Calculated properties

r2SCAN run on PbMn2SeTe2 (P3m1) (remark: not the ground state) finished: formation enthalpy = -0.5 eV per atom
PBEsol run on TiRhCoGa (F-43m, #216) finished: formation enthalpy = -0.7 eV per atom
MACE-MPA-0 (machine-learned potential) run on Cu2HgSc2S5 (Cm) finished: formation enthalpy = -0.9 eV per atom
LDA run on InAl₃O₆ (C2/m, #12) (remark: doubtful: it includes the strain energy of another functional's geometry) finished: formation enthalpy = -2.9 eV per atom
r2SCAN run on MgPd2O3 (C2/m) finished: formation enthalpy = -1.2 eV per atom
PBEsol run on Sr₂RhAl (R3m, #160) finished: formation enthalpy = -0.4 eV per atom
PBEsol run on Ga₂In₂P₃As (I-4m2, #119) finished: formation enthalpy = -0.3 eV per atom
PET-OMAD-S (machine-learned potential) run on CdMg₅S₅Se (P3m1, #156) finished: formation enthalpy = -1.3 eV per atom
SevenNet-l3i5+D3(BJ) (machine-learned potential) run on ScYAl₂O₆ (P-3m1, #164) finished: formation enthalpy = -3.3 eV per atom
LDA run on Zn₄MnSe₄Te (I-4, #82) finished: formation enthalpy = -0.5 eV per atom
r2SCAN run on NaSb₃O₄Br₂ (Amm2, #38) finished: formation enthalpy = -1.4 eV per atom
PBEsol run on HfNbLiCuSn4 (Pmm2) finished: formation enthalpy = -0.2 eV per atom
RPA@PBEsol run on ZrRuIr₂ (P4/mmm, #123) (remark: doubtful: it includes the strain energy of another functional's geometry) finished: formation enthalpy = -0.6 eV per atom
PET-OMat-S (machine-learned potential) run on Sn₂Pb₃Se₃Te₂ (R-3m, #166) finished: formation enthalpy = -0.4 eV per atom
LDA run on ZrNiGe₄ (P4/mmm, #123) (remark: doubtful: it includes the strain energy of another functional's geometry) finished: formation enthalpy = -0.3 eV per atom
HSE06 run on CsMg₂Zn₂As₃ (Pmmm, #47) (remark: doubtful: it includes the strain energy of another functional's geometry) finished: formation enthalpy = -0.6 eV per atom
HSE06 run on TaW₂Pb (Ama2, #40) (remark: doubtful: it includes the strain energy of another functional's geometry) finished: formation enthalpy = 0.5 eV per atom
PBEsol run on Zn₂Pb₃S₃Se₂ (R-3m, #166) finished: formation enthalpy = -0.5 eV per atom
PBEsol run on Ti₂MnRh₂CuGa₂ (P-4m2, #115) finished: formation enthalpy = -0.6 eV per atom
MACE-MPA-0 (machine-learned potential) run on calcium indium sulfide (CaIn₂S₄) (I422, #97) finished: formation enthalpy = -0.9 eV per atom
r2SCAN run on TaSiC2 (Pmm2) finished: formation enthalpy = 0.5 eV per atom
r2SCAN+rVV10 run on Ti₂SSeTe₂ (R3m, #160) finished: formation enthalpy = -1.0 eV per atom
PBEsol run on In₂Ga₃Al₂As₇ (R3m, #160) finished: formation enthalpy = -0.3 eV per atom
PET-MAD-S 1.6 (machine-learned potential) run on RbLiZrF₆ (P312, #149) finished: formation enthalpy = -3.7 eV per atom